* spinel CdCr2O4 [Fd-3m]: r2SCAN, with HSE06's ε∞ low-frequency dielectric constant 10.0
* rocksalt MgS [Fm$\bar{3}$m]: r2SCAN-L theoretical energy band gap 3.29 eV